{"compound": "(0 0 1) Y2FeC2 surface", "space_group": "C2/m", "system": "5.6 Å film", "method": "PBEsol+DMFT", "largest lasting moment of a d shell in the paramagnet [μB]": 0.759, "largest instantaneous moment of a d shell [μB]": 1.883, "mass enhancement of the quasiparticles": 1.636}
{"compound": "YbIr2", "space_group": "Fd-3m", "system": "neutral Yb vacancy, 24-atom cell", "method": "r2SCAN", "remark": "doubtful: the average over energy may be far from the value at the Fermi level itself, and can even change the other way", "density of states within about 0.4 eV of the Fermi level [states/eV per atom]": 0.984}
{"compound": "(0001) VRh3 surface", "space_group": "P6_3/mmc", "system": "12.8 Å film", "method": "HSE12", "computed band gap [eV]": 0.0}
{"compound": "Sc2SeS", "space_group": "R3m", "system": "neutral carbon interstitial defect (C_i), 52-atom cell", "method": "r2SCAN+D3(BJ)", "remark": "doubtful: the average over energy may be far from the value at the Fermi level itself, and can even change the other way", "density of states within about 0.4 eV of the Fermi level [states/eV per atom]": 0.305}
{"compound": "Zr2TaNbTe8", "space_group": "P-3m1", "system": "neutral vacancy on the zirconium sublattice (V_Zr), 36-atom cell, from the pure elements", "method": "r2SCAN", "remark": "doubtful: it includes the strain energy of another functional's geometry", "formation energy [eV]": 5.0}
{"compound": "Cs2Rh2NiS4", "system": "slab cut parallel to the (110) plane, about 8 Å thick (on the ordered crystal's own axes)", "method": "BEEF-vdW", "density of states within about 0.2 eV of the Fermi level [states/eV per atom]": 0.798, "spin polarisation near the Fermi level [%]": 9.12, "largest spin moment on one atom [μB]": 0.515}
{"compound": "FeNi5W2", "space_group": "I4/mmm", "method": "MACE-MPA-0 (machine-learned potential)", "bulk modulus [GPa]": 232}
{"compound": "(11-20) SnGeSiO6 surface", "space_group": "P312", "system": "9.6 Å film", "method": "rigid-ion Morse (force field)", "surface energy [J/m2]": 1.8}
{"compound": "BaPtGa", "space_group": "P2_13", "system": "neutral barium self-interstitial (Ba_i), 24-atom cell, from the pure elements", "method": "PET-OMAD-S (machine-learned potential)", "formation energy [eV]": 2.2}
{"compound": "Nb2Mn3Si", "space_group": "P6_3/mmc", "method": "LDA", "density of states within about 0.4 eV of the Fermi level [states/eV per atom]": 1.174, "spin polarisation near the Fermi level [%]": 38.49, "largest spin moment on one atom [μB]": 0.931}
{"compound": "(0001) Fe2Al surface", "space_group": "P-3m1", "system": "12.7 Å film", "method": "v2-sregTM", "net magnetic moment [μB/atom]": 1.4}
{"compound": "K2IrBr6", "space_group": "C2/m", "system": "neutral vacancy on the potassium sublattice (V_K), 36-atom cell", "method": "PBEsol", "remark": "doubtful", "net spin moment of the cell [μB]": 4.236}
{"compound": "AuNbS3", "space_group": "Cmcm", "system": "neutral sulfur self-interstitial (S_i), 30-atom cell", "method": "HSE06", "density of states within about 0.4 eV of the Fermi level [states/eV per atom]": 0.115}
{"compound": "YbFe2Ge2", "space_group": "I4/mmm", "method": "SOGGA", "remark": "4f moments left out", "density of states within about 0.4 eV of the Fermi level [states/eV per atom]": 0.805, "spin polarisation near the Fermi level [%]": -48.65, "largest spin moment on one atom [μB]": 1.370}
{"compound": "Hf5S8Se2", "space_group": "C2/m", "system": "free-standing 2D crystal, 2 layers", "method": "r2SCAN+rVV10", "cleavage energy [J/m2]": 0.3}
{"compound": "ZrGa2Al", "space_group": "I-4m2", "system": "neutral vacancy on the zirconium sublattice (V_Zr), 36-atom cell, from the pure elements", "method": "r2SCAN", "formation energy [eV]": 3.2}
{"compound": "GaAlBAs2P", "space_group": "C2", "method": "TPSSh", "computed band gap [eV]": 1.2}
{"compound": "Sr2CaIn2As4", "space_group": "C2/m", "method": "HSE06", "density [g/cm³]": 4.644, "mean distance to the nearest neighbour [Å]": 2.757, "lattice constant a [Å]": 14.53, "lattice constant b [Å]": 4.311, "lattice constant c [Å]": 11.09, "β of the conventional cell [°]": 129.9}
{"compound": "TaPt4Zn3", "space_group": "P4/mmm", "system": "neutral vacancy on the platinum sublattice (V_Pt) (next to 4 Pt, 4 Ta and 4 Zn), 32-atom cell, from the pure elements", "method": "optB88-vdW", "remark": "doubtful: it includes the strain energy of another functional's geometry", "formation energy [eV]": 2.3}
{"compound": "(0 0 1) CaLaCuTe3 surface", "space_group": "P2_1/m", "system": "9.6 Å film", "method": "vdW-DF", "ionization energy [eV]": 4.5}
{"compound": "WSnS4", "space_group": "Cm", "system": "free-standing 2D crystal, 3 layers", "method": "r2SCAN+rVV10", "mean distance to the nearest neighbour [Å]": 2.440, "height between the outermost atoms [Å]": 15.13, "mean spacing of the layers [Å]": 5.986}
{"compound": "Cd2Ta2O7", "space_group": "C2/m", "method": "HSE06+BSE", "binding energy of the lowest direct exciton [eV]": 0.650, "energy of the lowest bright exciton [eV]": 4.403, "reflectance at 589 nm [%]": 12.15, "refractive index at 589 nm": 2.071}
{"compound": "TiAgZn6", "space_group": "P4/mmm", "system": "zirconium at the titanium position (Zr_Ti), 1 in 4", "method": "r2SCAN+SOC", "remark": "doubtful: it includes the strain energy of another functional's geometry", "substitution energy [eV]": -0.3}
{"compound": "SrSc2In3", "space_group": "P4/mmm", "method": "r2SCAN", "lattice constant a [Å]": 3.685, "lattice constant c [Å]": 11.31, "density [g/cm³]": 5.643, "mean distance to the nearest neighbour [Å]": 3.157, "shortest distance between two atoms [Å]": 3.089}